DFT results

With r2SCAN+D3(BJ), we obtain for Pt2S3Se (space group No. 12) a calculated band gap of 0.9 eV.